DFT results

Q: What does HSE give for IrRhCoAl3(110) in No. 99 (6.2 Å thick film) (remark: doubtful: it includes the strain energy of another functional's geometry)?
A: The surface energy per unit area is 2.16 J m⁻².

Q: What does LDA give for Tl3ClBr2 in Immm (remark: doubtful: it includes the strain energy of another functional's geometry)?
A: The formation enthalpy is -0.91 eV per atom.

Q: What does HSE give for CsKCuBrCl6 in I-4m2?
A: The volume per atom is 31.4 Å³/atom.

Task: estimate the r²SCAN result for the (110) surface of AuSbTe in C2/c (4.2 Å film).
Answer: E_vac − E_VBM 4.75 eV

Q: What does mBEEF give for a (110)-cut slab of IrRh4 (slab thickness ca. 8 Å, Miller indices {210} referred to the underlying cubic lattice)?
A: The DOS within ~0.2 eV of E_F is 1.333 states/eV per atom.

Q: What does GGA-PBEsol give for V(Y)^{0} (next to 1 In and 5 Se) in Y5InSe4 in No. 87 (pure-element reservoirs, 30-atom supercell)?
A: The defect formation enthalpy ΔH_f is 2.11 eV.

Task: estimate the GGA-PBEsol result for a (10-10)-cut slab of CaSn2 (film thickness ~12 Å).
Answer: lattice parameter a 4.481 Å, cell length b 5.062 Å, mean distance to the closest neighbouring atom 2.966 Å and z_max − z_min of the atomic positions 10.95 Å

Q: What does DD-PBE0 give for Ag(Sr) in strontium metavanadate in No. 12 (on 1 of 6 sublattice sites) (remark: doubtful)?
A: The calculated max. energy gap near E_F is 2.266 eV.

Q: What does HSE give for beta-plumbic oxide(100) (7.5 Å thick film)?
A: The CBM depth below vacuum is 7.13 eV.

Task: estimate the PBEsol+U+SOC result for Gd(In) in indium monoantimonide-I (on 1 of 16 sublattice sites).
Answer: calculated gap between the highest occupied and lowest unoccupied levels 0.017 eV

Task: estimate the r2SCAN+SOC result for V(Cd)^{0} in MgCdS2 in No. 115 (simulation box of 32 atoms).
Answer: net magnetic moment of the simulation cell (spin only) 1.994 μB, maximum site-projected spin moment 0.250 μB and largest absolute orbital contribution to an atom's magnetic moment 0.004 μB

Q: What does r2SCAN+SOC give for YAu4(100) in No. 12 (10.0 Å thick film)?
A: The vacuum work function is 4.58 eV.

Q: What does HSE give for CdBe2HgTe4 in I-4?
A: The orientationally averaged effective hole mass (harmonic average) is 0.256 mₑ.

Task: estimate the HISS result for a (11-20)-cut slab of gadolinium sesquioxide (ca. 7 Å thick, outermost gadolinium exchanged for lanthanum).
Answer: E_vac − E_VBM 4.96 eV

Task: estimate the rev-vdW-DF2 result for WRhPtNi in No. 119 (remark: doubtful: it includes the strain energy of another functional's geometry).
Answer: formation enthalpy -0.26 eV per atom

Q: What does GGA-PBEsol give for Y4PdGa12 in No. 229 (remark: doubtful)?
A: The DOS within ~0.4 eV of E_F is 0.249 states/eV per atom.

Q: What does optB88-vdW give for TaNiPt in No. 59?
A: The calculated band gap E_g is 0.00 eV.

Q: What does GGA-PBEsol give for MgCdSeTe(11-20) in No. 160 (6.6 Å thick film)?
A: The E_vac − E_VBM is 5.55 eV.

Task: estimate the GGA-PBEsol result for the (110) surface of CaYAuAg in F-43m (7.6 Å film) (remark: doubtful).
Answer: DOS within ~0.2 eV of E_F 0.758 states/eV per atom

Task: estimate the HISS result for Mn3B2 in P4/mbm.
Answer: DOS within ~0.2 eV of E_F 0.318 states/eV per atom, spin polarization near E_F -18.60 % and maximum site-projected spin moment 3.396 μB

Task: estimate the r²SCAN result for Au(Ir) in IrCoPt in No. 107 (on 1 of 18 sublattice sites) (remark: doubtful).
Answer: DOS within ~0.4 eV of E_F 0.993 states/eV per atom, spin polarization near E_F 0.91 %, net magnetic moment of the simulation cell (spin only) 0.889 μB and maximum site-projected spin moment 2.135 μB

Q: What does GGA-PBEsol give for Sc6Zr2Ag(10-10) in No. 189 (14.6 Å thick film)?
A: The DOS within ~0.2 eV of E_F is 1.461 states/eV per atom.

Task: estimate the WC result for a (110)-cut slab of SrTl (ca. 8 Å thick, outermost strontium exchanged for lithium).
Answer: vacuum work function 3.48 eV

Q: What does DSH give for V(F)^{0} (site 1 of 2) in PbGe2F6 in No. 12 (simulation box of 36 atoms)?
A: The calculated gap between the highest occupied and lowest unoccupied levels is 3.054 eV, the net magnetic moment of the simulation cell (spin only) is 1 μB and the maximum site-projected spin moment is 0.081 μB.

Task: estimate the DD-PBE0 result for a neutral V-on-Ag antisite in AgVF6 in P42/mcm (32-atom cell).
Answer: calculated gap between the highest occupied and lowest unoccupied levels 2.688 eV, net magnetic moment of the simulation cell (spin only) 4 μB and maximum site-projected spin moment 1.613 μB

Task: estimate the GGA-PBEsol result for I(Se) (site 3 of 3) in copper selenophosphate in No. 31 (on 1 of 16 sublattice sites).
Answer: substitution energy 0.60 eV

Q: What does HISS give for BaTeS3(001) in No. 62 (11.0 Å thick film)?
A: The CBM depth below vacuum is 2.47 eV.

Q: What does r2SCAN+rVV10 give for N(i)^{0} in CaNiRuGe2 in No. 119 (simulation box of 25 atoms)?
A: The DOS within ~0.4 eV of E_F is 0.395 states/eV per atom.

Task: estimate the HSE result for BaSr8MgLa2 in Imm2 (remark: doubtful: it includes the strain energy of another functional's geometry).
Answer: energy relative to the composition-weighted average of BaSr4La and Sr4MgLa in their Amm2 forms 6.740 meV atom⁻¹

Q: What does BLYP give for the (010) surface of NbCuSn in Pnma (7.8 Å film)?
A: The DOS within ~0.2 eV of E_F is 0.576 states/eV per atom.

Task: estimate the LDA result for Ag4AuSnSb2 in No. 115.
Answer: DOS within ~0.4 eV of E_F 0.358 states/eV per atom

Q: What does r2SCAN+D3(BJ) give for In(Si) in V2Si2O7 in No. 12 (on 1 of 6 sublattice sites)?
A: The net magnetic moment of the simulation cell (spin only) is 11 μB and the maximum site-projected spin moment is 1.589 μB.